First-principles data

When the splitting of a free ZrF$_4$ molecule into neutral ZrF$_3$ and F fragments is calculated with B2GP-PLYP-D3(BJ)//ωB97X-D3(BJ) (remark: not checked against measurements), the bond cleavage energy at 0 K is 6.71 eV.